Simulation summary

## CaIrO3-type sodium trifluorozincate, at a temperature of 300 K
r²SCAN results
median free path (heat carriers): 5.1 nm
median speed (heat carriers): 2.6 km/s
median lifetime (heat carriers): 1.7 ps